We ran PW91 on a sheet of NaIn2Ga3O6 (remark: doubtful: it includes the strain energy of another functional's geometry) and found that its ΔE<sub>mix</sub> vs. isostructural 2D InGaO<sub>2</sub> and 2D NaGaO<sub>2</sub> is -70.56 meV/atom.